Within r2SCAN, a (1 1 0)-oriented surface of Ag2CdGeS4 (space group Pna2_1) (outermost layer CdGeS2, subsurface AgCdS) is found to have a surface energy of 0.5 J/m².
A (0001)-oriented surface of Cr2Te3 (space group P-31c) (outermost layer a half-occupied layer of Cr, subsurface 3 Te) was studied in r2SCAN, where its surface energy equals 0.4 J/m².
A (0 0 1)-oriented surface of TaAs2 (space group C2/m) (outermost layer As, subsurface Ta) was studied in r2SCAN, where its surface energy equals 1.5 J/m².
The (100) surface of ullmannite-type IrSbSe (space group P213) (ending in SbSe over 2 Ir) was studied in r2SCAN, where its surface energy equals 1.2 J/m².
A (11-20)-oriented surface of CuHPO4 (space group R-3) (outermost layer O, subsurface PO, O and H) was studied in r2SCAN, where its surface energy equals 0.7 J/m².
Within r2SCAN, a (0 1 1)-oriented surface of MnP-type IrSi (space group Pnma) (outermost layer Si, subsurface Ir) is found to have a surface energy of 1.7 J/m².
A (10-10)-oriented surface of Ba3Rh(CN)3 (space group P6_3/m) (outermost layer N, subsurface Ba) was studied in r2SCAN, where its surface energy equals 0.5 J/m².
A (0 0 1)-oriented surface of GdO2 (space group C2/m) (outermost layer O, subsurface Gd) was studied in r2SCAN, where its surface energy equals 1.0 J/m².
Within r2SCAN, a (0 1 0)-oriented surface of Ag2In2SiS6 (space group Cc) (outermost layer S (out of SiS4), subsurface SiS3 (out of SiS4) and Ag) is found to have a surface energy of 0.4 J/m².
Within r2SCAN, a (0 1 1)-oriented surface of MoMn2B4 (space group Immm) (outermost layer a half-occupied layer of Mo, subsurface Mn) is found to have a surface energy of 2.9 J/m².
A (0 0 1)-oriented surface of Ag2SiO3 (space group P2_12_12_1) (outermost layer Ag, subsurface O) was studied in r2SCAN, where its surface energy equals 0.7 J/m².
Within r²SCAN+rVV10, a (1 0 0)-oriented surface of NaCl-type SrTe (outermost layer SrTe, subsurface SrTe) is found to have a surface energy of 0.4 J/m².